CsAlSiO4 [P31c], gap: HSE06, wavelength: 589, thickness: 500 by r²SCAN with independent particles and HSE06's gap, at 589 nm => index of refraction at λ = 589 nm (if hν is below the direct bandgap) 1.59, birefringence at 589 nm (if below the direct band gap) 0.010